Computed values

a learned potential gives a-As₁₅Ga₆S₇₉ a density of 2.512 g/cm³, a number density of 37.13 atoms/nm³ and a mean coordination of 2.283. r2SCAN+rVV10 gives amorphous 60In₂O₃–20.8ZnO–19.2GeO₂ (mol%) (remark: a learned potential made the glass) a density of 6.450 g/cm³, a Young's modulus of 102 GPa, a mean coordination of the cations of 5.36, a mean bond length of 2.111 Å and a formation energy of -1.76 eV/atom. r2SCAN+rVV10 gives amorphous 61.7SnO₂–31.9ZnO–6.4In₂O₃ (mol%) (remark: a learned potential made the glass) a density of 6.435 g/cm³, a Young's modulus of 116 GPa, a mean coordination of the cations of 5.38, a mean bond length of 2.064 Å and a formation energy of -1.72 eV/atom. r2SCAN+rVV10 predicts that amorphous Al44Y23Hf19Si14 oxide (remark: a learned potential made the glass) has a density of 4.855 g/cm³, a Young's modulus of 123 GPa, a mean coordination of the cations of 5.19, a mean bond length of 1.993 Å and a formation energy of -3.44 eV/atom. r2SCAN+rVV10 predicts that amorphous 71.1TiO₂–25.8HfO₂–3.1Al₂O₃ (mol%) (remark: a learned potential made the glass) has a density of 5.331 g/cm³, a Young's modulus of 123 GPa, a mean coordination of the cations of 5.76, a mean bond length of 1.979 Å and a formation energy of -3.39 eV/atom. r2SCAN gives Zr₆₅Ti₂₀Mg₁₅ metallic glass (remark: a learned potential made the glass) a density of 5.512 g/cm³, a mean coordination of 12.1, a mean bond length of 3.127 Å and a formation energy of 0.156 eV/atom. r2SCAN+rVV10 predicts that amorphous La62Hf38 oxynitride with 35% N (remark: a learned potential made the glass) has a density of 7.253 g/cm³, a Young's modulus of 92.1 GPa, a mean coordination of the cations of 5.76, a mean bond length of 2.346 Å and a formation energy of -2.94 eV/atom. r2SCAN+rVV10 predicts that a-Al₀.₅₅Hf₀.₂₄Si₀.₂₁O₁.₀₈₉N₀.₄₂₄ (remark: a learned potential made the glass) has a density of 4.841 g/cm³, a Young's modulus of 148 GPa, a mean coordination of the cations of 4.64, a mean bond length of 1.895 Å and a formation energy of -2.68 eV/atom. r2SCAN+rVV10 gives a-Hf₀.₅₇Al₀.₂₆La₀.₁₇O₁.₁₀₇N₀.₄₅₂ (remark: a learned potential made the glass) a density of 7.758 g/cm³, a Young's modulus of 136 GPa, a mean coordination of the cations of 5.76, a mean bond length of 2.156 Å and a formation energy of -2.99 eV/atom. r2SCAN+rVV10 predicts that amorphous 66ZrO₂–27SiO₂–7MgO (mol%) (remark: a learned potential made the glass) has a density of 4.569 g/cm³, a Young's modulus of 111 GPa, a mean coordination of the cations of 5.71, a mean bond length of 2.036 Å and a formation energy of -3.42 eV/atom. r2SCAN+rVV10 gives amorphous Ge29Sb24As17Se30 (remark: a learned potential made the glass) a density of 5.171 g/cm³, a Young's modulus of 30.8 GPa, a mean coordination of 3.05, a mean bond length of 2.573 Å and a formation energy of -0.0189 eV/atom. r2SCAN+rVV10 predicts that amorphous Al60Ti40 oxide (remark: a learned potential made the glass) has a density of 3.542 g/cm³, a Young's modulus of 145 GPa, a mean coordination of the cations of 5.03, a mean bond length of 1.876 Å and a formation energy of -3.25 eV/atom. r2SCAN+rVV10 gives amorphous Ti36Nb33Al31 oxide (remark: a learned potential made the glass) a density of 3.873 g/cm³, a Young's modulus of 98.6 GPa, a mean coordination of the cations of 5.21, a mean bond length of 1.903 Å and a formation energy of -3.09 eV/atom. r2SCAN+rVV10 gives amorphous 47.7Al₂O₃–32.4Ta₂O₅–19.8TiO₂ (mol%) (remark: a learned potential made the glass) a density of 5.416 g/cm³, a Young's modulus of 120 GPa, a mean coordination of the cations of 5.05, a mean bond length of 1.886 Å and a formation energy of -3.13 eV/atom. r2SCAN+rVV10 predicts that amorphous Hf37Zr32Ta31 oxide (remark: a learned potential made the glass) has a density of 7.535 g/cm³, a Young's modulus of 123 GPa, a mean coordination of the cations of 6.25, a mean bond length of 2.076 Å and a formation energy of -3.46 eV/atom. r2SCAN+rVV10 predicts that a-Ag₁₇Ga₁₃Se₇₀ (remark: a learned potential made the glass) has a density of 5.375 g/cm³, a Young's modulus of 28.0 GPa, a mean coordination of 3.28, a mean bond length of 2.541 Å and a formation energy of -0.160 eV/atom. r2SCAN+rVV10 predicts that amorphous Al50B45Zr5 oxide (remark: a learned potential made the glass) has a density of 2.791 g/cm³, a Young's modulus of 94.3 GPa, a mean coordination of the cations of 4.01, a mean bond length of 1.687 Å and a formation energy of -2.91 eV/atom. r2SCAN predicts that W₆₁Co₂₄B₁₅ metallic glass (remark: a learned potential made the glass) has a density of 15.95 g/cm³, a mean coordination of 12.3, a mean bond length of 2.674 Å and a formation energy of 0.210 eV/atom. r2SCAN+rVV10 gives amorphous Hf33Ba31La30Al6 oxynitride with 14% N (remark: a learned potential made the glass) a density of 6.638 g/cm³, a Young's modulus of 71.4 GPa, a mean coordination of the cations of 5.92, a mean bond length of 2.422 Å and a formation energy of -3.20 eV/atom. r2SCAN+rVV10 gives amorphous 33.3In₂O₃–66.7SnO₂ (mol%) (remark: a learned potential made the glass) a density of 6.786 g/cm³, a Young's modulus of 115 GPa, a mean coordination of the cations of 5.78, a mean bond length of 2.111 Å and a formation energy of -1.77 eV/atom. r2SCAN gives a-Fe₅₇B₂₄P₁₉ (remark: a learned potential made the glass) a density of 6.523 g/cm³, a mean coordination of 10.8, a mean bond length of 2.391 Å and a formation energy of -0.0612 eV/atom. r2SCAN+rVV10 predicts that amorphous In84W16 oxide (remark: a learned potential made the glass) has a density of 7.014 g/cm³, a Young's modulus of 95.4 GPa, a mean coordination of the cations of 5.73, a mean bond length of 2.120 Å and a formation energy of -1.89 eV/atom. r2SCAN+rVV10 gives amorphous Si57Zr17Al14Ti12 oxide (remark: a learned potential made the glass) a density of 2.907 g/cm³, a Young's modulus of 77.3 GPa, a mean coordination of the cations of 4.41, a mean bond length of 1.777 Å and a formation energy of -3.12 eV/atom. r2SCAN+rVV10 gives amorphous Si62Al19B19 oxide (remark: a learned potential made the glass) a density of 2.245 g/cm³, a Young's modulus of 62.4 GPa, a mean coordination of the cations of 3.82, a mean bond length of 1.607 Å and a formation energy of -2.90 eV/atom.